DFT results

According to LDA on r2SCAN geometries, the (111) coherent twin boundary in SiC (carborundum) in F-43m, cubic (rotation-type twin, biaxially compressed by 2% in the fault plane) (remark: not checked against measurements) has a fault energy per unit area of -24.8 mJ/m².